Task: estimate the AM05 result for Si4C3Ge (space group Amm2) (+2.4% uniaxial strain along [010]).
Answer: N(E) within ~0.2 eV of E<sub>F</sub> 0.102 states/eV per atom